r2SCAN predicts that ZnGaAlSiAs4 (space group I-4, no. 82) (gap: own, wavelength: 589, thickness: 500) has a theoretical optical absorption edge minus bandgap of 0.42 eV, a theoretical EP at the smallest direct gap of 0.00 eV, an optical constant n at 589 nm of 3.60 and a birefringence (λ = 589 nm) of 0.041.
r2SCAN+U predicts that monoclinic WO3 (space group P21/c, no. 14) has a total magnetic moment per atom of 0.00 μ_B/atom.